[DFT (LDA)] AgCd2AlSe4 (I-42m) (remark: without LO-TO splitting): ω_max(Γ) = 358 cm^-1
[PET-OMat-S (machine-learned potential)] RuPtPdNi5 (No. 123) (remark: without LO-TO splitting): ω_max(Γ) = 254 cm^-1
[DFT-PBEsol] W2Ru7Ni (P3m1) (remark: without LO-TO splitting): ω_max(Γ) = 268 cm^-1
[PET-OMat-S (machine-learned potential)] MnReB8 (No. 10) (remark: without LO-TO splitting): ω_max(Γ) = 954 cm^-1
[PET-OMat-S (machine-learned potential)] CoPt3Al12 (No. 123) (remark: without LO-TO splitting): ω_max(Γ) = 373 cm^-1
[DFT-PBEsol] Y2Mn3OsSi4 (No. 115) (remark: without LO-TO splitting): ω_max(Γ) = 438 cm^-1
[SevenNet-l3i5 (machine-learned potential)] YIrAl (No. 189) (remark: without LO-TO splitting): ω_max(Γ) = 294 cm^-1
[MACE-MPA-0 (machine-learned potential)] VTi2C2 (No. 194) (remark: without LO-TO splitting): ω_max(Γ) = 590 cm^-1
[PET-OMat-S (machine-learned potential)] V5Ag7 (No. 12) (remark: without LO-TO splitting): ω_max(Γ) = 239 cm^-1
[r²SCAN+D3(BJ)] C12H8AgN5O3 (No. 5), under 4 GPa (remark: without LO-TO splitting): ω_max(Γ) = 3270 cm^-1
[DFT (r2SCAN)] Cd5ZnS2Te4 (No. 156) (remark: without LO-TO splitting): ω_max(Γ) = 306 cm^-1
[MACE-MPA-0 (machine-learned potential)] MoZrN2 (No. 187) (remark: doubtful: it relaxed to a cell whose proportions differ from the given one's by over 8%; without LO-TO splitting): ω_max(Γ) = 461 cm^-1
[HISS] V2RhPt (No. 123) (remark: without LO-TO splitting): ω_max(Γ) = 314 cm^-1
[PET-MAD-S 1.6 (machine-learned potential)] Fr4Mg2TeSe3 (No. 8) (remark: without LO-TO splitting): ω_max(Γ) = 314 cm^-1
[EAM (force field)] Fe3Ni2 (No. 164) (remark: without LO-TO splitting): ω_max(Γ) = 293 cm^-1
[PET-OMat-S (machine-learned potential)] NaAgBaCoV2O8 (No. 156) (remark: without LO-TO splitting): ω_max(Γ) = 861 cm^-1
[SevenNet-l3i5 (machine-learned potential)] CoFe3PdNi3 (No. 44) (remark: without LO-TO splitting): ω_max(Γ) = 267 cm^-1
[DFT-PBEsol] Sc2PtPdGa2 (No. 187) (remark: without LO-TO splitting): ω_max(Γ) = 280 cm^-1
[PET-OMat-S (machine-learned potential)] KIn2TiCl6 (No. 146) (remark: without LO-TO splitting): ω_max(Γ) = 264 cm^-1
[PET-OMAD-S (machine-learned potential)] Zr4Ta4SiGe3 (No. 6) (remark: without LO-TO splitting): ω_max(Γ) = 375 cm^-1
[MEAM (force field)] MnCo3 (No. 123) (remark: without LO-TO splitting): ω_max(Γ) = 249 cm^-1
[DFT-PBEsol] RbZn4P3 (No. 166) (remark: without LO-TO splitting): ω_max(Γ) = 331 cm^-1
[MACE-MPA-0 (machine-learned potential)] SnCd2S2Se (No. 107) (remark: without LO-TO splitting): ω_max(Γ) = 203 cm^-1
[DFT-PBEsol] rock-salt NbC (Fm-3m) (remark: without LO-TO splitting): ω_max(Γ) = 544 cm^-1; vs observed: zone-centre TO phonon = 17 THz, or 567 cm⁻¹ (zone-centre optical mode, TO and LO not distinguished)